| compound | space group | method | ΔEf [eV atom⁻¹] | expt. |
|---|---|---|---|---|
| niobium phosphide (Nb7P4) | C2/m | r2SCAN | -0.97 | - |
| sodium zinc oxide (Na2ZnO2) | P2_1/c | r2SCAN | -1.52 | Na2ZnO2 (phase not stated): formation enthalpy = -188 kcal/mol (298 K) |
| barium yttrium copper telluride (BaYCuTe3) | Cmcm | r²SCAN+rVV10 | -1.48 | - |
| Hf2N (dihafnium nitride) | P-3m1 | r2SCAN | -1.39 | - |
| K2PtAs2 | Cmcm | r2SCAN | -0.62 | - |
| Nd2ThSi4 | Immm | r2SCAN | -0.76 | - |
| Ag2HgGeTe3S | P1 | r²SCAN+rVV10 | -0.13 | - |
| cadmium beryllium telluride (Cd3BeTe4) | I-42m | r2SCAN | -0.53 | - |